First-principles data

[DFT-PBEsol] Bi4S5Se [C2/m] (remark: without LO-TO splitting): highest optical phonon frequency at Γ = 270 cm-1
[DFT-r2SCAN] NbRhNi [#38], (100) surface plane, thickness t = 13.5 Å: average nearest-neighbor distance ⟨dNN⟩ = 2.576 Å, separation of the film's two opposite outermost atomic planes = 11.62 Å, minimum distance between any two atoms = 2.521 Å
[DFT-r2SCAN] Pb5SSe2Te2 [Cm], Na substituting for Pb (next to 2 S, 1 Se and 3 Te), 1 in 15: cell length a = 14.72 Å, b = 4.393 Å, c-axis length = 10.89 Å
[MACE-MPA-0 (machine-learned potential)] CsB3H3 [#225], neutral native cesium interstitial (Cs_i), vs. pure elements, 28 atoms/cell: E_form = 4.2 eV
[HSEsol] GaAl2In3P3Sb3 [#25] (remark: doubtful: it includes the strain energy of another functional's geometry): mixing enthalpy with respect to Pmm2 GaAl5P3Sb3 and Pmm2 GaIn5P3Sb3 = 2.646 meV atom⁻¹
[HISS] Zr3NbC2N2 [#187], (11-20) surface plane, thickness t = 6.3 Å: electron work function = 3.6 eV
[DFT-r2SCAN] SrLaCu2As2 [#164], neutral xenon interstitial (Xe_i), 24 atoms per supercell: maximum atomic displacement in the host lattice = 0.895 Å
[DFT-HSE06] Ir5RhAl6 [#65], neutral nitrogen interstitial (N_i), 36 atoms per supercell: density of electronic states g(E) within roughly 0.4 eV on either side of the Fermi level = 0.151 states/eV per atom
[N12] LaYRu4 [#216], manganese incorporated on the ruthenium sublattice (MnRu), 1 out of 16: density of electronic states g(E) within roughly 0.4 eV on either side of the Fermi level = 1.294 states/eV per atom, spin polarization P close to the Fermi level = -1.20 %, largest single-site spin moment (m_max) = 2.685 Bohr magnetons
[r2SCANh] NaAgMnTe2 [#156]: net spin magnetic moment per cell = 30 Bohr magnetons, largest single-site spin moment (m_max) = 4.628 Bohr magnetons
[MS0] chalcopyrite CdSiAs2 [#122], selenium incorporated on the cadmium sublattice (SeCd), 1 out of 10 (remark: doubtful: it includes the strain energy of another functional's geometry): substitution energy = 1.9 eV
[vdW-DF-C09] Mg4ZnGa [#123], (110) surface plane, thickness t = 9.2 Å (remark: doubtful: it includes the strain energy of another functional's geometry): surface energy = 1.0 J/m2